First-principles data

FeCoO2 in P3m1, no. 156; MACE-MPA-0 (machine-learned potential); GH 50.12 GPa; E_VRH 137.1 GPa; c11 253.6 GPa; c12 130.4 GPa; c13 122.7 GPa; c33 300.3 GPa
Cs4RhAuC4 in P-3m1, no. 164; PET-OMat-S (machine-learned potential); GH 9.96 GPa; E_VRH 26.91 GPa; c11 28.88 GPa; c12 19.39 GPa; c13 6.89 GPa; c33 210.1 GPa
MgZn2O3 in Cmc21, no. 36, Cmc21 configuration, 33% heteroatomic pairs; MACE-MPA-0 (machine-learned potential); formation energy from the elements -1.97 eV/atom
SiGeSeS3 in P1, no. 1; PBEsol; CBM effective mass 0.70 mₑ
Sn2Ge2SeS2Te in Pm, -0.8% uniaxial strain along [001]; rev-vdW-DF2 (remark: doubtful: the k-points may have missed a band edge, or a crossing of bands); theoretical lowest direct band-gap energy E_dir 0.574 eV
Na2PdC2 in P-3m1, no. 164, (0001) plane strained biaxially by +2%; PBEsol (remark: doubtful); ⟨ε∞⟩ 7.898; long-wavelength index of refraction (isotropic average) 2.810
Mg2CdZnO4 in P4/mmm, no. 123; PBEsol; lattice parameter a 4.394 Å; lattice parameter c 4.395 Å; volumetric mass density 5.681 g/cm^3; average nearest-neighbor distance ⟨dNN⟩ 2.197 Å
tin dioxide in P63/mmc, no. 194; PBEsol; volumetric mass density 2.878 g/cm^3; average nearest-neighbor distance ⟨dNN⟩ 1.918 Å; lattice parameter a 6.266 Å; lattice parameter c 10.23 Å; mean bond length between the Sn site and its 4 nearest neighbours 1.918 Å; vs measured: SnO2 (tetragonal, P42/mnm): density = 7 g/cm³
WFe2 in P63/mmc, no. 194; PBEsol (remark: doubtful); net magnetic moment μ 0.38 Bohr magnetons per atom
Gd2GaAl5 in Cmcm, no. 63; PBE+U; formation energy from the elements -0.36 eV/atom
CuFeC2O6 in R-3, no. 148, -2.25% (0001) biaxial strain, out-of-plane dimension fixed; PBE; net magnetic moment μ 0.50 Bohr magnetons per atom
VFeCoGe in F-43m, no. 216; PBE; electronic DOS in a window of about ±0.2 eV centered on the Fermi energy 0.504 states/eV per atom; Fermi velocity averaged over the Fermi surface 1.865 10⁵ m/s; DOS spin polarization near EF 80.71 %; max. atomic spin moment ms 1.138 μ_B